Calculated properties

## Mg2CdN2 (magnesium cadmium nitride) [I4/mmm]
HSE results
computed E_gap: 0.4 eV